Computed values

With BEEF-vdW, we obtain for Ni<sub>3</sub>Rh<sub>2</sub> [Immm, #71] (remark: doubtful) a magnetic moment per atom of 0.6 μ_B/atom.
Calculations on TiCuBaH<sub>6</sub> [F-43m, #216] with PBEsol yield a volume of 12 Å^3/atom.
Calculations on AlPt<sub>5</sub> [P4/mmm, #123] with BEEF-vdW yield a DOS within ~0.2 eV of E<sub>F</sub> of 1.110 states/eV per atom.
Calculations on Ni<sub>7</sub>Ta [C2/m, #12] (ferromagnetic order) with PBEsol yield a DOS within ~0.4 eV of E<sub>F</sub> of 1.427 states/eV per atom and a maximum site-projected spin moment of 0.007 Bohr magnetons.